First-principles data

optB88-vdW//rev-vdW-DF2 gives the surface reaction SiHBr3_ads → SiBr3_ads + H_ads on single-crystal Mo(110) (remark: the same calculation in rev-vdW-DF2 missed its lab check; it probably has a faster way to split; the saddle is mainly another motion than the bond's breaking; further bonds break past the saddle) an activation barrier relative to the adsorbed reactant of 0.18 eV and a transition-state energy relative to the gas-phase reactant of -0.86 eV.

r²SCAN+rVV10//rev-vdW-DF2 predicts that loss of one H atom from adsorbed CH3CHCH2N(CH3)CH3 to the surface, forming CH3N(CH3)CH2CHCH2* and H*, on Al-terminated CuAl2(001) (θ phase) (remark: the same calculation in rev-vdW-DF2 missed its lab check) has an activation barrier relative to the adsorbed reactant of 1.62 eV.

optB88-vdW//rev-vdW-DF2 gives the reaction Al(iPr-amd)Cl* → AlCl* + iPr-amd* on Al/Co-terminated CoAl(110) (iPr-amd: N,N'-diisopropylacetamidinate) (remark: the same calculation in rev-vdW-DF2 missed its lab check; the program warned about an electronic state) an activation barrier relative to the adsorbed reactant of 0.82 eV.

RPBE//rev-vdW-DF2 gives C6* (chain) → 2 CCC* on Ir(111) (chain-C6: a chain of bare carbon atoms) an activation barrier relative to the adsorbed reactant of 2.37 eV.

rev-vdW-DF2 gives the reaction Co(NO)* → Co* + NO* on Si-terminated CoSi2(111) precovered with 2.7 Co per nm² (1.12 nm² cell) (remark: this method missed its lab check on clean surfaces' barriers; the program warned about an electronic state) an activation barrier relative to the adsorbed reactant of 1.46 eV, a reverse activation energy relative to the separately adsorbed products of 1.55 eV and a difference in gas-referenced transition-state energy between the covered and clean surfaces (covered − clean) of 0.23 eV.

optB88-vdW//rev-vdW-DF2 gives the surface reaction CH2CHCHCH2O_ads → CH2CHCHCHO_ads + H_ads on single-crystal Ru(0001) (remark: the same calculation in rev-vdW-DF2 missed its lab check) an activation barrier relative to the adsorbed reactant of 0.54 eV.

RPBE//rev-vdW-DF2 gives formation of cyclo[CCCCHCH]* and H* from cyclo[CCCHCHCH]* on the IrAl(110) facet with Al/Ir termination an activation barrier relative to the adsorbed reactant of 1.93 eV.

rev-vdW-DF2 predicts that the decomposition of surface-bound CO to surface-bound carbon and oxygen atoms on nitrogen/titanium-terminated TiN(100) (remark: this method missed its lab check) has an activation barrier relative to the adsorbed reactant of 1.64 eV and a transition-state energy relative to the gas-phase reactant of 0.78 eV.

r²SCAN+rVV10//rev-vdW-DF2 gives the surface reaction SiI2N(C(CH3)(NCH(CH3)2))(CH(CH3)2)(ads) → SiIN(C(CH3)(NCH(CH3)2))(CH(CH3)2)(ads) + I(ads) on NiSi2(111) (Si termination) (remark: the same calculation in rev-vdW-DF2 missed its lab check) an activation barrier relative to the adsorbed reactant of 0.43 eV.

r²SCAN+rVV10//rev-vdW-DF2 gives the surface dissociation step CH3NH* + * → CH3N* + H* on Si/Ti-terminated Ti5Si3(0001) (remark: the same calculation in rev-vdW-DF2 missed its lab check; run without spin, with rev-vdW-DF2's change with spin added; the program warned about an electronic state) an activation barrier relative to the adsorbed reactant of 0.38 eV.

rev-vdW-DF2 predicts that the surface dissociation step CH2NCCH* + * → CH2NCC* + H* on Ni/Si-terminated NiSi(111) (remark: this method missed its lab check; the surface itself rearranges; the barrier may be too low, as DFT didn't follow the whole path) has an activation barrier relative to the adsorbed reactant of 1.67 eV and a transition-state energy relative to the gas-phase reactant of -2.08 eV.

rev-vdW-DF2 gives SiClN(CH3)2* dissociation to SiN(CH3)2* and Cl* on Mo/Si-terminated t-MoSi2(110) (remark: this method missed its lab check) an activation barrier relative to the adsorbed reactant of 0.37 eV.